According to harmonic transition-state theory on r²SCAN+rVV10//rev-vdW-DF2, the reaction Mo(cyclo[CCHCHCHCHCH])(C6H6)* → Mo(C6H6)* + cyclo[CCHCHCHCHCH]* on Mo/N-terminated β-Mo2N(001) (remark: the same calculation in rev-vdW-DF2 missed its lab check on barriers; a much lower path may exist) has a log10 of the forward rate constant in s⁻¹ at 200 °C of -8.3, a log10 of the forward rate constant in s⁻¹ at 300 °C of -4.6, a log10 of the forward rate constant in s⁻¹ at 400 °C of -2.0 and a base-10 logarithm of the per-site reverse rate constant in s⁻¹ at 300 °C and unit coverages of 3.2.
According to r²SCAN+rVV10, a single Cu adatom on Cu(111) under 3% biaxial tensile strain has an adatom–Cu bond length (shortest) at the most stable site of 2.35 Å, a had at the global-minimum site (zero at the clean surface's outermost atom) of 1.77 Å, a Bader charge at the preferred adsorption site of 0.01 e, a magnitude of the Hirshfeld atomic spin population N↑ − N↓ of the adatom at the minimum-energy site of 0.00 μ_B and a ΔE_hcp-fcc of 0.015 eV.
According to transition-state theory on RPBE with r²SCAN+rVV10's prefactor, an isolated Rh adatom at a close-packed step edge of Mo(110) (remark: the same calculation in r2SCAN+rVV10 missed its lab check on barriers) has a Γ_hop per path on the terrace at 25 °C of 12 s⁻¹, a Γ_hop per path on the terrace at 100 °C of 2100 s⁻¹, a Γ_hop per path on the terrace at 250 °C of 750000 s⁻¹ and a Γ_hop per path on the terrace at 400 °C of 2e+07 s⁻¹.
According to PBEsol + defect scattering theory, the point defect O_i in cubic NiSi2 [Fm-3m, no. 225] (remark: not checked against measurements; the real crystal may never be dilute in its defects) has a residual resistivity per atomic percent in the dilute limit of 22.8 μΩ cm per at.%.
At the scalar-relativistic r²SCAN level, a free pair of neutral niobium and ruthenium atoms (energetically most favorable electronic state identified) shows a relative energy E_rel of the second-lowest vs. the lowest electronic configuration found at 0.3 Å of 0.33 eV, a relative energy E_rel of the second-lowest vs. the lowest electronic configuration found at 0.35 Å of 0.78 eV, a relative energy E_rel of the second-lowest vs. the lowest electronic configuration found at 0.4 Å of 0.20 eV, a relative energy E_rel of the second-lowest vs. the lowest electronic configuration found at 0.45 Å of 0.13 eV, a relative energy E_rel of the second-lowest vs. the lowest electronic configuration found at 0.5 Å of 0.33 eV and a relative energy E_rel of the second-lowest vs. the lowest electronic configuration found at 0.6 Å of 0.72 eV.
At the r²SCAN-D4//ωB97X-D3(BJ) level, ion-pair production in the gas phase (e + BCl2(NH2) → BCl2⁺ + NH2⁻ + e) (remark: not checked against measurements) shows a reaction threshold energy from thermochemistry at 0 K of 12.40 eV.
According to r²SCAN+rVV10, the reaction RuCpEt(CO)2 → Ru(C5H5)Et(CO)* + CO (RuCpEt(CO)2 = dicarbonyl(cyclopentadienyl)(ethyl)ruthenium) on OH-terminated amorphous Al2O3 (7.2 OH nm⁻²) (1.11 nm² supercell) (remark: not checked against measurements; one patch of a glass that a learned potential made; the slab has a lower form) has a reaction energy before product desorption, relative to the separated reactants of 0.53 eV, a reaction energy including product desorption, relative to the separated reactants of 0.85 eV, a reaction energy including product desorption, relative to the separated reactants, with the surface annealed of 0.73 eV and a by-product desorption energy of 0.32 eV.
According to hybrid DFT (HSE06), tetragonal Hf2Si [I4/mcm, no. 140] (remark: not checked against measurements) has an a-axis ρ₀λ figure of merit in the constant-mean-free-path approximation of 34.8 ×10⁻¹⁶ Ω m², a (ρ₀λ)_c, constant mean free path of 12.3 ×10⁻¹⁶ Ω m² and a directionally averaged resistivity–mean free path product, constant-λ approximation of 21.6 ×10⁻¹⁶ Ω m².
According to HSE06-D3//r²SCAN+rVV10, SiCl4 on hydroxyl-covered monoclinic HfO2 (-111) with μ1-OH, bridging OH and H2O densities of 2.3, 2.3 and 2.3 nm⁻², respectively (0.76 intact molecules per nm²) (remark: not checked against measurements; at best metastable, as a reacted form is lower in r2SCAN+rVV10; a bond of the surface opens) has an energy of adsorption, negative when adsorption is favorable of -1.62 eV.
According to HSE06 on r²SCAN geometries, a Ga atom (neighbours O at 1.88, 1.90, 1.94, 1.97 and 2.19 Å; nearest metal In at 3.12 Å; 3.05 Å from the defect) at an O vacancy holding two H (charge +1; as two H on metals; the missing O was bonded to 1 In and 2 Ga; nearest metals Ga at 1.8 Å, In at 2.4 Å, In at 3.1 Å, Ga at 3.3 Å and Ga at 3.4 Å) in amorphous ternary oxide containing indium and gallium in a mole ratio of 1 to 2 (remark: a learned potential made the glass; this method's Ga and In couplings were 30 to 70% too small in two measured radicals; the isotropic part lacks core polarization; this form is never the stable one in HSE06) has a Ga-69 isotropic HFCC of -17.1 MHz, a principal ⁶⁹Ga hyperfine coupling constant of smallest magnitude of -13.8 MHz, a ⁶⁹Ga hyperfine tensor eigenvalue of second-largest magnitude of -18.2 MHz and a ⁶⁹Ga HFC tensor principal value of greatest magnitude of -19.5 MHz.
At the r²SCAN + spin-orbit coupling + Boltzmann transport with a constant relaxation time level, tetragonal SrCu2Sb2 [P4/nmm, no. 129] (after r2SCAN structural relaxation) (remark: the same calculation in r2SCAN missed its lab check on Hall coefficients for a constant mean free path; so anisotropic that a polycrystal's value can lie far from the mean) shows an ordinary low-field Hall coefficient RH for B ∥ a at 295 K (negative for electrons) of 4.97 ×10⁻¹⁰ m³/C, a 295 K low-field ordinary Hall coefficient (B along c, electrons negative, holes positive) of 1.30 ×10⁻¹⁰ m³/C and an orientation-averaged normal Hall coefficient at 295 K (low field, negative for n-type conduction) of 3.75 ×10⁻¹⁰ m³/C.
According to PBE0-D3(BJ)//ωB97X-D3(BJ), the gas-phase dissociative ionization e⁻ + Ru(C4H6)(CO)2 → Ru(CO)2 + 1,3-C4H6⁺ + 2 e⁻ (ligand: butadiene) (remark: not checked against measurements) has a reaction threshold energy from thermochemistry at 0 K of 11.41 eV.